First-principles data

BeSeTeZn (P3m1) was studied in SevenNet-l3i5 (machine-learned potential), where its elastic modulus C44 equals 22.25 GPa, its Poisson's ratio (Voigt–Reuss–Hill average) equals 0.317, its longitudinal wave speed cL in a polycrystal equals 4.032 km s⁻¹, its vt (polycrystal) equals 2.089 km s⁻¹ and its ΘD (elastic) equals 243.1 K. Within PET-OMat-S (machine-learned potential), In2Ga3Al2As7 (R3m) is found to have an elastic modulus C44 of 29.06 GPa, a Poisson's ratio (Voigt–Reuss–Hill average) of 0.259, a Vickers hardness (empirical model) of 4.940 GPa, a longitudinal wave speed cL in a polycrystal of 4.599 km s⁻¹, a vt (polycrystal) of 2.622 km s⁻¹ and a ΘD (elastic) of 295.3 K.